Simulation summary

At the HSE06+D3(BJ) level, Bi₃SbTe₄S₂ (#6) shows a theoretical band gap of 0.39 eV. According to HSE06, BaMg₂N₂ (#164) (at 12 GPa) has a theoretical band gap of 1.82 eV.